Q: What does ωB97M-V//PBE0-D3(BJ) give for the gas-phase reaction SnH3I → SnH2 + HI (remark: not checked against measurements)?
A: The 298 K reaction enthalpy is 179.9 kJ/mol, the Gibbs free energy of reaction at 298 K and 1 bar is 138 kJ/mol, the Gibbs free energy of reaction at 500 K and 1 bar is 110 kJ/mol and the Gibbs free energy of reaction at 700 K and 1 bar is 82 kJ/mol.

Q: What does ωB97M-V//PBE0-D3(BJ) give for the gas-phase reaction TiCl3(NEtMe) → TiCl3(NHMe) + C2H4 (remark: not checked against measurements)?
A: The 298 K reaction enthalpy is 90.5 kJ/mol, the Gibbs free energy of reaction at 298 K and 1 bar is 41 kJ/mol, the Gibbs free energy of reaction at 500 K and 1 bar is 7 kJ/mol and the Gibbs free energy of reaction at 700 K and 1 bar is -28 kJ/mol.

Task: estimate the r²SCAN-D4//ωB97X-D3(BJ) result for the gas-phase ligand exchange NbCl5 + Zn(C2H5)2 → Nb(C2H5)Cl4 + Zn(C2H5)Cl (remark: not checked against measurements).
Answer: ΔHr(T = 298 K) -50.3 kJ/mol

Q: What does RPBE//PBE0-D3(BJ) give for the gas-phase reaction CH3NCH2 → CH2N + CH3?
A: The ΔHr(T = 298 K) is 273.4 kJ/mol.

Task: estimate the optB88-vdW//PBE0-D3(BJ) result for the gas-phase reaction cyclo[CH(CH(CH3)2)CH2CH2CH(CH3)CH2CH2] → cyclo[CH(CH(CH3)2)CH2CH2CH(CH3)CHCH] + H2 (remark: not checked against measurements).
Answer: ΔHr(T = 298 K) 99.9 kJ/mol

Q: What does r²SCAN-D4//PBE0-D3(BJ) give for the gas-phase reaction Al(CH3CH(CH2)CH3)3 → Al(CH3CH(CH2)CH3)2(CH3CHCH2) + CH3 (remark: not checked against measurements)?
A: The ΔHr(T = 298 K) is 282.4 kJ/mol.

Task: estimate the CCSD(T)//PBE0-D3(BJ) result for the gas-phase reaction Ni(CH2CHCH2)2 → NiH(CH2CHCH2) + CH2CCH2 (remark: not checked against measurements; a large T1 diagnostic).
Answer: ΔHr(T = 298 K) 315.1 kJ/mol

Task: estimate the r²SCAN+rVV10//PBE0-D3(BJ) result for the gas-phase reaction Co(tmeda)Cl2 → CoCl2 + tmeda (tmeda: tetramethylethylenediamine) (remark: not checked against measurements).
Answer: ΔHr(T = 298 K) 214.7 kJ/mol